{"compound": "Ir in place of one Si atom in the top plane of the Si-terminated tetragonal MoSi2(112) surface", "system": "Ir relaxes off the site", "method": "rev-vdW-DF2", "remark": "a whole plane shifted sideways, so it may depend on the slab's size", "Ir height above the topmost atoms of the clean surface [angstrom]": -0.03, "deviation of the iridium atom from the regular lattice position [angstrom]": 0.83, "Ir–Si nearest-neighbour distance [angstrom]": 2.35, "Ir–Mo nearest-neighbour distance [angstrom]": 2.56, "partial charge on Ir from Bader analysis [e]": -1.23, "largest atomic displacement in the host lattice [angstrom]": 0.85}